We ran WC on trigonal InAlN₂ in P3m1, trigonal and found that its CBM effective mass is 0.14 m_0.
We ran LDA on B2PSb in P-4m2 (at 6 GPa) and found that its CBM effective mass is 0.31 m_0.
We ran PBEsol on tetragonal Pb₂MoWO₈ in I4̄, tetragonal and found that its CBM effective mass is 1.08 m_0.
When stishovite (silica) is calculated with PBE, the CBM effective mass is 0.42 m_0. When SiO2 (amorphous) is measured, the electron mass is 0.5 m_e (film, tunnelling effective mass, thermally grown thin oxide, Fowler-Nordheim tunnelling).
When MgZnSe2 in P3m1 (+2% biaxial strain in the (0001) plane, other dimensions held) is calculated with LDA, the CBM effective mass is 0.11 m_0.
When akimotoite (MgSiO3) in R-3 is calculated with LDA, the CBM effective mass is 0.41 m_0.
We ran PBE on tetragonal BeZnS₂ in P4̄m2, tetragonal (-0.5% uniaxial strain along [100]) and found that its CBM effective mass is 0.43 m_0.
We ran GLLB-SC on tetragonal Ga₃AlN₄ in I4̄2m, tetragonal and found that its CBM effective mass is 0.23 m_0.
We ran LAK on trigonal CaAl₂C₂ in P3̄m1, trigonal and found that its CBM effective mass is 0.41 m_0.
We ran PBE on antifluorite Li2Te in Fm-3m and found that its CBM effective mass is 0.36 m_0.
When GeSi3 in P3m1 (-0.8% biaxial strain in the (0001) plane) is calculated with PBEsol (remark: doubtful: the gap is so narrow that the bands may be inverted), the CBM effective mass is 0.27 m_0.
When tetragonal HgZn₂Te₃ in I4̄m2, tetragonal is calculated with vdW-DF-C09, the CBM effective mass is 0.04 m_0.
We ran r²SCAN on tetragonal InAl₂PAs₂ in I4̄m2, tetragonal (+1.5% biaxial strain in the (001) plane, other dimensions held) and found that its CBM effective mass is 0.13 m_0.
We ran rev-vdW-DF2 on rhombohedral ZrSiC₂ in R3m, rhombohedral and found that its CBM effective mass is 0.48 m_0.
When c-boron phosphide (-3% biaxial strain in the (111) plane) is calculated with r²SCAN, the CBM effective mass is 0.34 m_0. Measurements on unstrained BP (zincblende, F-43m) find an electron mass of 0.67 m_e (300 K).
When dolomite CaMgC₂O₆ in R3̄, rhombohedral (-2% biaxial strain in the (0001) plane) is calculated with PBE (remark: doubtful), the CBM effective mass is 1.98 m_0.
When cubic strontium fluoride (at 15 GPa) is calculated with PBE, the CBM effective mass is 0.51 m_0.
We ran PBE on cubic VCoSi in F4̄3m, cubic and found that its CBM effective mass is 0.33 m_0.
We ran PBE+D3(BJ) on K4IF3 in Pm-3m and found that its CBM effective mass is 0.50 m_0.
When ZnO (zinc oxide) (+2.4% biaxial strain in the (0001) plane) is calculated with r²SCAN, the CBM effective mass is 0.19 m_0. Experimentally, unstrained ZnO (wurtzite, P63mc) has an electron mass of 0.24 m_e.
We ran rev-vdW-DF2 on GaAl2N3 in I4/mmm (+1% uniaxial strain along [100]) and found that its CBM effective mass is 0.46 m_0.
When zinc-blende CdTe in F-43m is calculated with PBE+D3, the CBM effective mass is 0.06 m_0. Measurements on it find an electron mass of 0.111 m_e.
When trigonal CaZn₂As₂ in P3̄m1, trigonal (on the lattice of CaZn2P2) is calculated with LDA (remark: doubtful), the CBM effective mass is 0.30 m_0.
We ran mBJ on cubic perovskite CsHgF3 in Pm-3m (at 10 GPa) and found that its CBM effective mass is 0.45 m_0.